compound	symmetry	system	functional	longest Al bond length in the first coordination shell [Å]	strain along the (001) plane normal [%]
Ga$_3$AlN$_4$	Cm	-1% isotropic strain within the (001) plane	PBE	1.909	0.698